rhombohedral As2 In3 (space group R-3m), on the lattice of Sc3As2 by r2SCAN meta-GGA -> softest optical mode frequency at q = 0 (negative if unstable) 56.87 cm⁻¹
Hf2InN (space group R-3m) by mBEEF -> N(E) within ~0.2 eV of EF 0.366 states/eV per atom, average Fermi velocity 4.690 10⁵ m/s
rhombohedral Se3 Ti2 (space group R-3c) by PET-OMat-S (machine-learned potential) -> C44 71.34 GPa, Poisson's ratio (Voigt–Reuss–Hill average) 0.237, polycrystalline longitudinal sound velocity 5.111 km/s, speed of sound (shear waves, polycrystal) 3.000 km/s, Debye temperature from elastic constants 359.9 K
monoclinic Ni1 S3 Si1 (space group C2/m) by r2SCAN+rVV10 -> average distance from the Ni site to its 4 nearest neighbors 2.200 Å
rhombohedral Au1 Cu2 Ni1 (space group R3m) by EAM (force field) -> G_Hill 27.47 GPa, VRH-averaged elastic modulus E 76.92 GPa, C11 169.2 GPa, C12 103.8 GPa, C13 99.42 GPa, C33 214.7 GPa
Rb4SSe (space group P4/mmm), -1% biaxial strain in the (001) plane by GAM -> softest optical mode frequency at q = 0 (negative if unstable) 52.54 cm⁻¹, average ε∞ 3.277, directionally averaged long-wavelength refractive index 1.810, Δn (ne − no) 0.002
orthorhombic Al1 V5 (space group Cmmm) by PET-OMat-S (machine-learned potential) -> softest optical mode frequency at q = 0 (negative if unstable) 141.1 cm⁻¹
Pb4CdSe2Te3 (space group R3m) by DFT-LDA -> V/N 28.8 Å³ per atom
monoclinic Ge1 Hf2 S4 Se2 (space group Cm), -1.5% uniaxial strain along [010] by B3LYP -> theoretical min. direct gap 1.618 eV
GaAl5PAs5 (space group P3m1), -1.2% biaxial strain in the (0001) plane by MGGAC -> theoretical band gap Eg 2.22 eV
hexagonal Ba1 Ga1 Zn1 (space group P63/mmc) by PET-OMat-S (machine-learned potential) -> ΔHf -0.32 eV atom⁻¹
tetragonal Mo1 Nb2 W1 (space group P4/mmm) by r2SCAN+SOC -> V/N 16.7 Å³ per atom